Computed values

Formula; Space group; System; Method; Remark; Result
InGaAlSb3; Pm; -; r²SCAN; -; "computed largest E_g near the Fermi energy 0.501 eV; computed E_LUMO − E_HOMO 0.501 eV"
InGa7Te3Se5; P3m1; -; HSE06+D3(BJ); -; "computed largest E_g near the Fermi energy 1.105 eV; computed E_LUMO − E_HOMO 1.105 eV"
Y6Au4AlGa; I4/mmm; -; PET-MAD-S 1.6 (machine-learned potential); -; cell volume per atom 23.2 Å^3/atom
Ti2Mo3Si3; C2/c; Ti-site Mn, substitution level 1/8; r²SCAN; -; "density of states within about 0.4 eV of the Fermi energy 0.581 states/eV per atom; spin polarization around the Fermi energy 1.07 %; cell spin magnetic moment 2.471 Bohr magnetons; maximum site-projected spin moment 3.285 Bohr magnetons"
In3PSb2; P-3m1; -; r²SCAN; doubtful: it includes the strain energy of another functional's geometry; formation enthalpy -0.04 eV/atom
Ga6Al2As3Sb5; Pm; -; DFT-LDA; -; computed E_LUMO − E_HOMO 0.127 eV
InGa4As2Sb3; R3m; Sb-site Se (site 3 of 3), substitution level 1/9; GGA-PBEsol; doubtful: it relaxed to a cell whose proportions differ from the given one's by over 8%; substitution energy E_sub -0.07 eV
SrMg2Pt; R3m; (11-20) surface, 6.9 Å film; GGA-PBEsol; -; WF 2.85 eV
Ga3As2Sb; P-4m2; neutral Sb vacancy, 24-atom cell, from the pure elements; HSE; doubtful: it includes the strain energy of another functional's geometry; formation enthalpy 3.00 eV
La2Pt3SnSi4; P-4m2; neutral Pt vacancy (5-fold site), 30-atom supercell, referenced to the pure elements; MACE-MPA-0 (machine-learned potential); -; formation enthalpy 1.39 eV
SrYPb6; Fm-3m; Pb-site Ga, substitution level 1/24; MACE-MPA-0 (machine-learned potential); -; substitution energy E_sub 0.11 eV
Ca2Au3Bi; P6/mmm; Ca-site Na (next to 12 Au and 2 Ca), substitution level 1/12; DFT-LDA; doubtful; density of states within about 0.4 eV of the Fermi energy 0.366 states/eV per atom
BaCa3La2Nb2O12; Pm; -; SevenNet-0+D3(BJ) (machine-learned potential); -; cell volume per atom 14.9 Å^3/atom
NbWS2Se2; Cm; -; rVV10; -; density of states within about 0.4 eV of the Fermi energy 0.464 states/eV per atom
VPt2SSe5; Cm; atomically thin sheet, 1-layer; rVV10; -; formation enthalpy -0.33 eV/atom
La3Cu2Zn; P4/mmm; (110) surface, 10.3 Å film; r²SCAN+D4+SOC; -; density of states within about 0.2 eV of the Fermi energy 0.961 states/eV per atom
B3P2Sb; P3m1; P-site Te (site 4 of 4), substitution level 1/16; r²SCAN+rVV10; -; substitution energy E_sub 2.93 eV
AgCu4Al3; Pmma; Ag-site Au, substitution level 1/4; GGA-PBEsol; -; density of states within about 0.4 eV of the Fermi energy 0.233 states/eV per atom
Ti5Pt5Ge2Si3; Imm2; -; r²SCAN+D3(BJ)-ATM; -; "computed largest E_g near the Fermi energy 1.103 eV; computed E_LUMO − E_HOMO 1.103 eV"
TaCoAl; P-62m; -; r²SCAN; -; density of states within about 0.4 eV of the Fermi energy 0.565 states/eV per atom
Mg2CdZnTe4; R3m; (11-20) facet, thickness t = 4.5 Å; GGA-PBEsol; -; E_surf 0.27 J/m^2
A-site-ordered perovskite YMn3Al4O12; -; -; PBEsol+SOC; not the ground state; "maximum site-projected spin moment 3.656 Bohr magnetons; magnitude of the largest atomic orbital magnetic moment 0.023 Bohr magnetons"
La3NdS4F4; I4mm; -; GGA-PBEsol; -; "maximum site-projected spin moment 2.897 Bohr magnetons; ΔE_mix vs. P4/nmm NdSF and P4/nmm LaSF 2.495 meV per atom"
Pd8AuSn2; Immm; neutral Pd antisite on the Sn site, 33-atom supercell, referenced to the pure elements; PET-MAD-S 1.6 (machine-learned potential); -; formation enthalpy 2.49 eV